According to r²SCAN, Ni substituting for Al at the Σ5 (210)[001] symmetric tilt grain boundary in NiAl with the CsCl structure (substituting for Al 2.1 Å from the boundary plane, one antisite atom per 0.73 nm²) (remark: not checked against measurements) has a solute binding energy relative to a substitutional site in bulk NiAl, negative if bound of 0.08 eV.